Simulation summary

We ran optB88-vdW//r2SCAN+rVV10 on the reaction Ru(PhEt)* + H2 → Ru(H2)* + PhEt (with the co-reactant's H-H bond parted) on amorphous Si3N4 with 4.3 NH2 and 4.3 NH per nm², carrying the product of Ru(PhEt)(Et-chd) → Ru(PhEt)* + Et-chd (1.16 nm² cell) (remark: not checked against measurements; its edge-sharing tetrahedra may be unusually reactive; one patch of a glass that a learned potential made; the precursor's own reaction is doubtful; the reference surface relaxed to a lower form; the slab has a lower form; the surface rearranged as it relaxed) and found that its overall reaction energy, separated reactants to separated products is 0.38 eV.